PbSnTe₂ (space group P4/mmm, no. 123), -1.5% (001) biaxial strain / GGA-PBEsol / E(ε) − E(0): 6.504 meV/atom / mean in-plane stress (negative in compression): -2.238 GPa
Eu₂Pd₂Ag (space group C2/c, no. 15) / HSE06 hybrid DFT / net spin moment: 2.85 μ_B/atom
Na4ZnAs2 (space group R-3m) / GGA-PBEsol / average volume per atom: 26.6 A^3/atom
Cu₂CdTiSeS₃ (space group P1, no. 1) / DFT-LDA / hole eff. mass (directional harmonic avg.): 0.909 mₑ
Mn₃Fe₂Pt (space group P3m1, no. 156) / DFT-LDA (remark: not the ground state) / net spin moment: 2.39 μ_B/atom
CoPt₂Pd (space group P4/mmm, no. 123) / DFT-LDA / average DOS within approximately ±0.2 eV of the Fermi level: 1.159 states/eV per atom / mean Fermi speed: 3.659 10⁵ m/s / electron spin polarization in an energy window around E_F: -18.76 % / largest local magnetic moment (spin contribution): 1.880 μ_B
Ti5In4 (space group I4/mmm) / PET-OMat-S (machine-learned potential) (remark: without LO-TO splitting) / highest phonon wavenumber at q = 0 (without LO–TO splitting): 258 cm⁻¹
Mn₂Ga₂AlIn (space group Cm, no. 8) / r2SCAN meta-GGA / average DOS within approximately ±0.4 eV of the Fermi level: 0.479 states/eV per atom / electron spin polarization in an energy window around E_F: -22.36 % / largest local magnetic moment (spin contribution): 2.859 μ_B